DFT results

Compound  Case  Functional  Remark  Result
SiH3N(CH3)2 adsorbed on Co/Si-terminated CoSi(100) precovered with 8.5 Cl per nm²  1.17 nm² cell  rev-vdW-DF2  this method missed its lab check on clean surfaces; the surface itself rearranges  adsorption energy (negative values indicate binding) -0.42 eV
ZrCp(NMe2)3 adsorbed on hydroxylated monoclinic ZrO2(-111), with 4.5 bridging OH per nm²  coverage 0.75 per nm², intact  rev-vdW-DF2//r2SCAN+rVV10  not checked against measurements; partly dissociated, with a bond stretched by over 18%; a bond of the surface opens  E_ads (negative for stable adsorption) -1.32 eV
CF2 adsorbed on Si(111), with one OH on each top Si atom  coverage 0.87 per nm², intact  RPBE-D3//r2SCAN+rVV10  not checked against measurements; an idealized termination; at best metastable, as a reacted form is lower in r2SCAN+rVV10  E_ads (negative for stable adsorption) -0.31 eV
Mo(PF3)6* on NH-precovered Mo(110), 6.8 NH nm⁻²  1.75 nm² cell  r2SCAN+rVV10//rev-vdW-DF2  the same calculation in rev-vdW-DF2 missed its lab check on clean surfaces  adsorption energy (negative values indicate binding) -0.72 eV; shift in adsorption energy vs. the clean surface (positive if weaker) -0.06 eV
CF4 on unpassivated GaAs(110)  coverage 0.74 per nm², intact  HSE06-D3//r2SCAN+rVV10  the same calculation in r2SCAN+rVV10 missed its lab check  E_ads (negative for stable adsorption) -0.18 eV
Rh(EtCp)(chd) adsorbed on Rh(211) precovered with 11.2 H per nm²  1.78 nm² cell, chd: 1,3-cyclohexadiene  RPBE//rev-vdW-DF2  the same calculation in rev-vdW-DF2 missed its lab check on clean surfaces  adsorption energy (negative values indicate binding) 0.45 eV
CF2 at the mono-Cl-terminated Ge(111) surface, one Cl per topmost Ge  coverage 0.80 per nm², intact  ωB97M-V//r2SCAN+rVV10  not checked against measurements; at best metastable, as a reacted form is lower in r2SCAN+rVV10  E_ads (negative for stable adsorption) -0.12 eV
Si2H6 adsorbed on Si-precovered Ru(10-15) with 5.9 Si atoms per nm²  1.35 nm² cell  rev-vdW-DF2  this method missed its lab check on clean surfaces; an adsorbate has partly split; an adsorbed state may be short-lived; it may split as it lands  adsorption energy (negative values indicate binding) -3.37 eV
SiH3(NiPr2) adsorbate on a hydroxylated monoclinic HfO2(001) surface with a bridging OH coverage of 7.6 per nm²  coverage 0.95 per nm², intact  HSE06-D3//r2SCAN+rVV10  not checked against measurements  E_ads (negative for stable adsorption) -1.26 eV
IrCp(CO)2 adsorbed on Ir(211) precovered with 7.7 O per nm²  1.82 nm² cell  rev-vdW-DF2  this method missed its lab check on clean surfaces; an adsorbed state may be short-lived  adsorption energy (negative values indicate binding) -2.13 eV
AlH2Cl* on Al/Ru-terminated RuAl(110)  -  optB88-vdW//rev-vdW-DF2  the same calculation in rev-vdW-DF2 missed its lab check  adsorption energy (negative values indicate binding) -3.66 eV; energy of formation from Al(s), HCl(g) and H2(g) -4.05 eV
octafluorocyclobutane adsorbed on hydroxylated β-Ga2O3(010), with 5.8 terminal OH and 5.8 bridging OH per nm²  coverage 0.73 per nm², intact  HSE06-D3//r2SCAN+rVV10  not checked against measurements  E_ads (negative for stable adsorption) -0.38 eV